{"compound": "orthorhombic ZrHfN2I2", "space_group": "Pmm2", "system": "temperature: 300, carriers: holes, doping: 19", "method": "AMSET in r2SCAN with spin-orbit coupling", "hole mobility at room temperature (AMSET) [cm² V⁻¹ s⁻¹]": 85, "p-type Seebeck coefficient S (10¹⁹ cm⁻³, 300 K, AMSET) [μV/K]": 209, "(S²σ)_max for hole doping (AMSET, T = 300 K) [μW/(cm K²)]": 5.9}
{"compound": "monoclinic SbAsO4", "space_group": "P21/m", "method": "DD-r2SCANH with spin-orbit coupling", "minimum direct energy gap less the fundamental gap with the dielectric-dependent hybrid DD-r²SCANH [eV]": 0.27}
{"compound": "hexagonal NbScB4", "space_group": "P6/mmm", "method": "r2SCAN meta-GGA", "transport spin polarization (negative if minority spins dominate) [%]": 0.0}
{"compound": "monoclinic SnNa2O2", "space_group": "P21/c", "method": "r2SCAN+rVV10", "ΔE_f [eV per atom]": -1.61}
{"compound": "hexagonal TaScP2", "space_group": "P63/mmc", "method": "r2SCAN meta-GGA", "ΔE_f [eV per atom]": -1.22}
{"compound": "rhombohedral CsSbSe2", "space_group": "R-3m", "method": "r2SCAN meta-GGA", "density ρ [g/cm³]": 5.20, "energy relative to the most stable decomposition products [meV atom⁻¹]": 88, "crystal binding energy relative to isolated atoms [eV per atom]": 2.83, "lab value": "CsSbSe2 (P21/c): density 4.92 g/cm³ (direct density measurement)"}
{"compound": "cubic Pt2K2B", "space_group": "Fd-3m", "system": "wavelength: 633, thickness: 10", "method": "PBEsol, from the optical spectrum", "conduction-electron plasma energy [eV]": 3.21}
{"compound": "Zr3N2", "space_group": "Fddd", "method": "r2SCAN meta-GGA", "density ρ [g/cm³]": 6.85, "energy relative to the most stable decomposition products [meV atom⁻¹]": 8, "crystal binding energy relative to isolated atoms [eV per atom]": 6.93, "electronic density of states at the Fermi level N(E_F) [per eV per atom]": 0.37}
{"compound": "orthorhombic ScOBr", "space_group": "Pmmn", "method": "r2SCAN+rVV10", "barrier height for layer gliding [meV/Å²]": 3.96, "barrier height for layer gliding (at the higher-barrier gap where there are two) [meV/Å²]": 3.96}
{"compound": "cubic Ba2GePoO6", "space_group": "Fm-3m", "method": "a calculation of effective masses (r2SCAN on HSE06's structure, without spin-orbit coupling)", "minimum eigenvalue of the hole effective-mass tensor [m_e]": 0.82, "largest principal effective mass of holes [m_e]": 0.82, "VB1–VB2 splitting at the VBM [eV]": 0.98, "smallest vertical gap to the next band up among states near the conduction band edge [eV]": 2.77, "smallest separation ΔE_min to the next band for near-edge hole states [eV]": 0.88}
{"compound": "rhombohedral SnKSbAs2", "space_group": "R3m", "method": "r2SCAN with spin-orbit coupling", "electronic band gap E_g at the r²SCAN+SOC level [eV]": 0.13}
{"compound": "rhombohedral ReSr2LiO6", "space_group": "R-3", "method": "r2SCAN meta-GGA", "ΔE_f [eV per atom]": -2.58}